In-Ga-Zn oxide (amorphous, 1:2:1 metal atomic ratio), Ga atom (bonded to 4 O; 2.96 Å from the defect) at interstitial H (charge -1; as a hydroxyl; nearest metals Ga at 2.4 Å, Ga at 2.4 Å, In at 2.8 Å, Ga at 2.9 Å and Ga at 3.0 Å) by HSE06 on r2SCAN geometries (remark: such values missed their lab check; a learned potential made the glass; it may ionize in a larger cell; metals trap two of the electrons, and in HSE06 such forms are almost never as stable as charge +1; includes a lasting rearrangement of the glass; the sign means little, as η is near 1) => quadrupole coupling C_Q of ⁷¹Ga 14.5 MHz
clean Si(001)-2×1, with its top layer of Sb, neutral S atom on Si's site, 2.36 nm² cell by r2SCAN+rVV10 (remark: this method missed its lab check; may include the trapping of the dopant's carrier) => segregation energy from the ninth atomic layer to the fourth atomic layer (under a dimer row) (negative if favourable) 0.05 eV, segregation energy from the ninth atomic layer to the sixth atomic layer (negative if favourable) -0.03 eV
(101) surface of α-cristobalite SiO<sub>2</sub> with 4.9 Q³ silanols/nm², band of the Si-O stretch of OH bonded to Si (mixed with the motion of the slab's own bonds; bend of OH bonded to Si; the lower in wavenumber of 2 such; one mode per cell) at the reacting site before the step Zn-O-H* + Hf(NMe2)4 → Zn-O-Hf(NMe2)3* + HNMe2 (earlier: ZnMe2 binds at O-H and loses Me as CH4, then H2O replaces the grafted group's Me with OH, releasing CH4), A<sub>cell</sub> = 1.6 nm² by r2SCAN+rVV10 (remark: not checked against measurements) => infrared intensity (per cell, field normal to the surface) 80 km/mol
Hf substituted at the W position in non-crystalline W<sub>50</sub>Si<sub>20</sub>N<sub>30</sub>, mean across local environments, one per site by r2SCAN meta-GGA (remark: not checked against measurements; a learned potential made the glass; some hops differ from the host atom's; only 2 sites gave a value; sites were chosen for an easy hop of the host's atom) => binding energy to a neighbouring W vacancy (positive if they attract) 0.23 eV, activation energy of the vacancy hop relative to W's own (barrier difference less binding) -0.76 eV
surface reaction CH<sub>3</sub>CH<sub>2</sub>OH* → CH<sub>2</sub>CH<sub>2</sub>OH* + H* over Rh(111) at a Me-amd coverage of 2.5 per nm², 1.57 nm² cell, Me-amd: N,N'-dimethylacetamidinate by r2SCAN+rVV10//rev-vdW-DF2 (remark: not checked against measurements; the slab's lower magnetic state isn't used) => reaction energy (each species adsorbed separately) -0.05 eV
monoclinic ZrO<sub>2</sub>(-111) bearing 4.5 bridging OH per nm² (hydroxylated), reaction O-H* + Zr(OtBu)4 → O-Zr(OtBu)3* + tBuOH (first ligand exchange), lateral cell size 1.33 nm² by r2SCAN+rVV10 (remark: not checked against measurements) => reaction energy (from the separated reactants to the separated products) -1.16 eV, reaction energy (from the separated reactants to the separated products, at the best site found) -2.41 eV, reaction energy (from the separated reactants to the adsorbed products, before desorption) -2.02 eV, desorption energy of the gaseous product 0.86 eV
PtSi (Pnma), point defect O<sub>i</sub> by DFT (PBEsol) (remark: the crystal distorts easily, so it may depend on the cell; may depend on the cell's size; another form has nearly the same energy) => relaxation volume (192-site supercell) 13.0 Å³, distance from the defect atom to the nearest Si atom 1.65 Å, Bader charge of the O defect atom -1.60 e
amorphous In-Ga-Zn oxide (In:Ga:Zn = 10:1:1), In atom (neighbours O at 2.15, 2.17, 2.22 and 2.43 Å; H at 1.73 Å; nearest metal Ga at 3.17 Å; 1.73 Å from the defect) at an O vacancy holding two H (charge 0; as two H on metals; the missing O was bonded to 3 In and 1 Ga; nearest metals Ga at 1.8 Å, In at 2.3 Å, In at 2.4 Å, In at 2.5 Å and In at 3.6 Å) by LAK on r2SCAN geometries (remark: such values missed their lab check, which had only other elements; a learned potential made the glass; includes a lasting rearrangement of the glass) => quadrupole coupling C_Q of ¹¹⁵In -389 MHz, field-gradient asymmetry η 0.83
VN (P-6m2), interstitial Ag by r2SCAN meta-GGA (remark: not checked against measurements; it pushes an atom of V off its site) => solution energy (against bulk Ag) 15.36 eV
the aqueous cleavage of the Si-O bond of Si(CH3)(OH)2-OSiH3 (a cluster model of a low-k organosilicate) by water, 6 further explicit waters, in pure water, associative path by ωB97M-V/SMD//B3LYP-D4 (remark: this method missed its lab check; in ωB97M-V/SMD it lies below a neighboring minimum, so is no barrier from that side) => Gibbs energy of the first transition state relative to the separated reactants (Si-O forms and 2 H transfers, 25 °C) 93.5 kJ/mol
free-standing HfO<sub>2</sub> slab (parent phase: tetragonal P42/nmc, orientation: (101), cation layers: 5), top and bottom surfaces each with 2 O swapped for as many NH per 45 Å², Miller indices of the 3.6 × 3.6 × 5.2 Å cell by one-shot HSE06 on r2SCAN+rVV10 orbitals and geometries (remark: not checked against measurements; the bare film is only metastable; it may have no barrier to the lower form; only metastable) => energy change from the bare film (per O replaced by NH, taking up NH3 and giving off H2O, negative if favorable) 0.901 eV
B on Si's site with added H near the interface of pseudomorphic Si0.75Ge0.25 on Si(001), z = 3.4 Å into Si<sub>0.75</sub>Ge<sub>0.25</sub>, with z = 0 at interface 1 by HSE06 hybrid DFT (remark: one site in one model; a metastable level; the passivant doesn't stay bonded at the defect; its rebonding leaves an atom further out short of a bond; this method missed its lab check) => transition level above valence band of Si0.75Ge0.25 (-1/-2) 0.42 eV
bixbyite (Ia-3) In<sub>2</sub>O<sub>3</sub> with a hydroxylated (111) face carrying bridging OH at an areal density of 3.4 nm⁻², surface In atom (bonded to 5 O; 1.5 Å below the adsorbate-free surface's top heavy atom) beside the adsorbed product of the step O-H* + MgCp2 → O-Mg(C5H5)* + CpH, surface concentration Γ = 0.56 nm⁻² by r2SCAN ΔSCF on r2SCAN+rVV10 geometries (remark: its lab check passed, but had no case like this; its calibration, in a metal, may not carry over; the product may have lower forms) => core-level In 3d5/2 binding energy (from the vacuum level of the adsorbate-free surface, calibrated to one measured line) 448.75 eV
Si vacancy with 2 N in place of 2 C beside it near the interface of nitrided SiO2 on the polar faces of 4H-SiC, interface 1, nitrided SiO<sub>2</sub> against the Si face ((0001)) of 4H-SiC, 3.2 Å into the 4H-SiC by HSE06 hybrid DFT (remark: one site in one model; a broken-symmetry spin state) => net spin moment (charge state 0) 0.00 μB, largest Hirshfeld spin of one atom, on C (charge state 0) -0.60 μB
the gas-phase dissociative electron attachment e⁻ + Ti(OMe)4(OMe2) → Ti(OMe)3(OMe2)⁻ (as loosely held pieces) + OCH3 by r2SCAN-D4//ωB97X-D3(BJ) (remark: not checked against measurements) => thermochemical threshold energy at 0 K 4.22 eV
SiH2I2 adsorbed on Co/Si-terminated CoSi(100) precovered with 1.9 (Cp) per nm², 1.56 nm² cell by rev-vdW-DF2 (remark: it may split as it lands) => shortest bond from adsorbate Si to surface Co 2.18 Å, shortest bond from adsorbate H to surface Co 1.54 Å, shortest bond from adsorbate I to surface Co 2.61 Å, longest I-Si bond length within the adsorbate 2.71 Å, longest Si-H bond length within the adsorbate 1.84 Å
SiO<sub>2</sub>/Si<sub>0.75</sub>Ge<sub>0.25</sub>(110) strained to Si, Si dangling bond (backed by three Si, a centre of the Pb family) near the interface, 0.7 Å into the Si0.75Ge0.25 from interface 2, total charge 0, reaction: Si-H + H2O → Si-OH + H2 by r2SCAN + harmonic transition-state theory (remark: one path at one site in one model; the bonds that change differ from those named; the reactants have a lower arrangement; only H's modes are counted, with one too many at the saddle; no tunnelling; not checked against measurements) => kinetic isotope effect on the forward rate, hydrogen over deuterium (at 125 °C) 1.8, kinetic isotope effect on the forward rate, hydrogen over deuterium (at 400 °C) 1.4
OsAl (Pm-3m), free-standing (111) slab, 1.82 nm thick,, 21 atomic layers, symmetric Al termination by r2SCAN meta-GGA (remark: this method missed its lab check on elements' work functions) => work function 4.82 eV
rutile GeO<sub>2</sub>, point defect Cu<sub>Ge</sub>, charge -2, spin 1/2, about C2h symmetry, nucleus: O with 2 Ge at 1.79 Å and 1 Cu at 2.05 Å, 2.05 Å from the atom with the most spin, mean of 2 alike by PBEsol on HSE06 geometries => isotropic ¹⁷O hyperfine coupling a 11.3 MHz, axial ¹⁷O hyperfine coupling b (A∥ = a + 2b) -4.13 MHz, quadrupole coupling eQVzz/h of ¹⁷O 7.08 MHz, net spin on the atom (in its Voronoi cell) 0.015 electrons
α-AlF3(11-20), reaction AlBr2* + F* → Al vacancy + AlFBr2(g) at a top Al atom (originally bonded to 5 F), 1.39 nm² cell by ωB97M-V//r2SCAN+rVV10 (remark: not checked against measurements; a state may be metastable) => desorption energy of the etch product 3.50 eV
the reaction SiH2(CH3)2* → SiH2CH3* + CH3* on W(110) by rev-vdW-DF2 (remark: it probably has a faster way to split) => Si-C distance in the transition state (breaking bond) 2.42 Å, magnitude of the transition state's imaginary frequency (rigid slab) 270 cm-1, net Bader charge on the adsorbate in the transition state -0.71 e, zero-point correction to the forward barrier -0.04 eV
MoOCl<sub>4</sub>* → MoOCl<sub>3</sub>* + Cl* on Mo(321) precovered with 5.4 Al/nm², lateral cell area: 1.11 nm² by harmonic transition-state theory on RPBE//rev-vdW-DF2 (remark: may be too fast, as any rise to the separated fragments isn't counted) => log10 of the reaction probability per collision from the gas (300 °C) 0.0
Nb (Im-3m), pure shear stress on the (110) plane in the [001] direction by r2SCAN meta-GGA => true shear stress (at 1.4% shear strain) 0.13 GPa, true shear stress (at 2.4% shear strain) 0.17 GPa
In-Ga-Zn oxide (amorphous, 1:1:4 metal atomic ratio), metal with a share of the trapped electrons at an O vacancy (charge 0) by HSE06 ΔSCF on r2SCAN geometries (remark: not checked against measurements; a learned potential made the glass) => core-level Zn 2p binding-energy shift (relative to its element's mean in the defect-free film, mean over 22 sites where that is Zn) 0.11 eV, core-level Zn 2p binding-energy shift (relative to its element's mean in the defect-free film, lowest of 22 sites where that is Zn) -0.25 eV, core-level Zn 2p binding-energy shift (relative to its element's mean in the defect-free film, highest of 22 sites where that is Zn) 0.80 eV, scatter (1σ) of the core-level Zn 2p binding-energy shift (over 22 sites where that is Zn) 0.29 eV